Calculated properties

Au₃TaSe₄ [P4̄3m]
functional: r²SCAN
a: 6.079 Å
crystallographic density D_x: 8.039 g/cc
⟨d_NN⟩: 2.534 Å

Pr₂Zr₂O₅S₂ [I4/mmm], at 7.5 gigapascals
functional: TASK
largest atomic spin magnetic moment: 1.834 μ_B

VCuCd₂ [P4/mmm]
functional: GGA-PBEsol
remark: not the ground state
mean atomic volume: 16.4 A^3/atom

Ta7In [Cmmm], at 3 GPa
functional: DFT-LDA
N(E) within ~0.2 eV of E_F: 0.784 states/eV per atom